CoMn3Sb5 [P63/mmc, No. 194]; r²SCAN+rVV10; V/N 21.3 Å³/atom
ZrO(CO3) (zirconium oxycarbonate) [P-1, No. 2]; r²SCAN+rVV10; formation energy per atom -2.52 eV atom⁻¹